Simulation summary

With SevenNet-l3i5 (machine-learned potential), we obtain for the SnGeSiN$_4$(0 1 0) surface in P2$_1$/m, monoclinic (7.8 Å film) a surface formation energy of 1.62 J m-2.
Calculations on the (0001) surface of β-Si3N4 in P63/m (5.9 Å film) with PBE yield a surface formation energy of 2.57 J m-2. In the lab, Si3N4 (phase not stated) shows a mean surface energy of 1.8 J/m² (clean powder surface).